Calculated properties

1. orthorhombic LuGe2O5F in Pnma: r2SCAN density 7.36 g/cm³, energy relative to the most stable decomposition products 72 meV atom⁻¹, cohesion energy 5.56 eV/atom
2. rhombohedral Cs12O3Te2 in R-3m: r²SCAN+rVV10 total magnetic moment per atom 0.00 μB/atom
3. monoclinic LiTiO5As in P21/c: r²SCAN+rVV10 total magnetic moment per atom 0.00 μB/atom
4. tetragonal Au14Y6Cs in P4/mmm: r2SCAN total magnetic moment per atom 0.00 μB/atom
5. CaScBO4 in Pnma: r2SCAN formation energy per atom -3.28 eV/atom
6. orthorhombic ScBiO4 in Cmmm: r2SCAN formation energy per atom -2.14 eV/atom
7. monoclinic ZnLi4Ge2Te3S4 in Cc: r²SCAN+rVV10 mean atomic volume 23.6 Å³/atom
8. ScSb2Te2 in R-3m: r²SCAN+rVV10 density 5.93 g/cm³, energy relative to the most stable decomposition products 57 meV atom⁻¹, cohesion energy 3.65 eV/atom, density of states at the Fermi level 0.42 per eV per atom